Q: What does r2SCAN meta-GGA give for ZrPd9Cu2 (P4/mmm, tetragonal)?
A: The average Bader volume per Zr atom is 12.1 Å^3, the average Bader volume per Pd atom is 15.9 Å^3 and the average Bader volume per Cu atom is 11.5 Å^3.

Task: estimate the r2SCAN meta-GGA result for Ag2PdCr2S6 (C2/m, monoclinic).
Answer: bulk modulus B_0 44 GPa

Task: estimate the r²SCAN+U result for tavorite LiV(PO4)F.
Answer: ΔH_f -2.74 eV atom⁻¹

Q: What does r²SCAN+rVV10 give for KAgClF (P6_3mc, hexagonal)?
A: The m*_DOS (electrons) is 0.43 m₀, the effective density of states in the conduction band at 300 K is 7.1e+18 per cm³, the energy distance from the lowest conduction band to the next is 0.78 eV, the hole effective mass is 1.7 m₀, the density-of-states mass m_d* for holes is 4.4 m₀ and the VB effective density of states at 300 K is 2.3e+20 per cm³.

Task: estimate the r2SCAN meta-GGA result for SrPt2Sn2 (P4/nmm).
Answer: DOS(E_F) 0.41 per eV per atom

Task: estimate the r2SCAN meta-GGA result for Y2Ir2ZnAl (Ibam, orthorhombic).
Answer: width of the hyperbolic frequency range 0.00 eV and average interband dielectric loss factor ε″ over the 800–2500 nm band 33

Task: estimate the r²SCAN+rVV10 result for C16H13BF2O3 (P-1, triclinic).
Answer: electron band mass 5.80 m₀

Task: estimate the r²SCAN+U result for Ba8Fe8O21 (P1, triclinic).
Answer: VB effective density of states at 300 K 3.7e+19 per cm³, separation of the two highest valence bands in the VBM spin channel 0.08 eV and energy distance to the opposite-spin VBM 0.16 eV

Q: What does r2SCAN meta-GGA give for W3Mo2Cr (Cmmm)?
A: The average QTAIM charge of W is -0.11 e, the average QTAIM charge of Mo is 0.02 e and the average QTAIM charge of Cr is 0.31 e.

Q: What does r2SCAN meta-GGA give for Ca2Ag5Zn4 (Immm, orthorhombic)?
A: The imaginary part of the interband dielectric function at 0.5 eV is 80, the imaginary part of the interband dielectric function at 0.75 eV is 50, the imaginary part of the interband dielectric function at 1 eV is 36, the imaginary part of the interband dielectric function at 1.25 eV is 28, the imaginary part of the interband dielectric function at 1.5 eV is 18 and the imaginary part of the interband dielectric function at 2 eV is 11.

Task: estimate the r²SCAN+U result for BaCo(SeO3)2 (Pnma, orthorhombic).
Answer: m*_DOS (electrons) 2.5 m₀, effective density of states in the conduction band at 300 K 1e+20 per cm³, splitting between the lowest CB and the next like-spin CB 0.00 eV, hole effective mass 16 m₀, density-of-states mass m_d* for holes 15 m₀ and VB effective density of states at 300 K 1.5e+21 per cm³

Q: What does r²SCAN+rVV10 give for Sr2P (R-3m, rhombohedral)?
A: The ħω_p is 1.57 eV, the √⟨v_F²⟩ is 3.57 ×10⁵ m/s, the resistivity–mean free path product (ρλ) is 73.9 ×10⁻¹⁶ Ω m², the lowest free-carrier plasma energy is 1.33 eV, the max. plasma freq. is 1.68 eV and the figure of merit ρλ along the optimal transport axis is 61.2 ×10⁻¹⁶ Ω m².

Task: estimate the r2SCAN meta-GGA result for ordered Ta0.875Nb0.125 (I4/mmm, tetragonal).
Answer: bulk modulus B_0 200 GPa

Q: What does r2SCAN meta-GGA give for AuCu3-type PuAl3?
A: The imaginary part of the interband dielectric function at 0.5 eV is 54, the imaginary part of the interband dielectric function at 0.75 eV is 44, the imaginary part of the interband dielectric function at 1 eV is 35, the imaginary part of the interband dielectric function at 1.25 eV is 37, the imaginary part of the interband dielectric function at 1.5 eV is 33 and the imaginary part of the interband dielectric function at 2 eV is 22.

Task: estimate the r²SCAN+rVV10 result for Ni2Te3 (R-3m).
Answer: ΔH_f -0.15 eV atom⁻¹

Task: estimate the r²SCAN+U result for Ba3Cr2NpO9 (P-3m1, trigonal).
Answer: ΔH_f -3.02 eV atom⁻¹